Calculated properties

## HfZr3TiN5 (Cm)
rVV10 results
remark: doubtful: it includes the strain energy of another functional's geometry
formation energy: -1.75 eV/atom

## orthorhombic InOH (Fddd)
PBE results
formation energy: -0.67 eV/atom

## rhombohedral Pb3ZnS4 (R-3m)
PBEsol results
formation energy: -0.50 eV/atom

## trigonal Pb4Nb2O9 (P-3m1)
r2SCAN results
formation energy: -2.03 eV/atom

## tetragonal NaBiS2 (I41/amd)
r2SCAN results
formation energy: -0.87 eV/atom

## trigonal Hg2Au2O5 (P-3m1)
SevenNet-0 (machine-learned potential) results
remark: doubtful: it includes the strain energy of another functional's geometry
formation energy: 0.05 eV/atom

## orthorhombic HfZr2GeS8 (Pmm2)
PBE results
formation energy: -1.11 eV/atom

## hexagonal Pt2Cu3Al3 (P-6m2)
LDA results
remark: doubtful: it includes the strain energy of another functional's geometry
formation energy: -0.44 eV/atom

## Cd6S3Te2Se (P31m)
PBEsol results
remark: doubtful: it includes the strain energy of another functional's geometry
formation energy: -0.48 eV/atom

## rhombohedral Na2NbAsO6 (R32)
MACE-MPA-0+D3(BJ) (machine-learned potential) results
formation energy: -1.73 eV/atom

## orthorhombic PbAl2HfO6 (Imm2)
PBEsol results
formation energy: -2.75 eV/atom

## tetragonal TaMoCo6 (P4/mmm)
PBE results
remark: doubtful: it includes the strain energy of another functional's geometry
formation energy: -0.11 eV/atom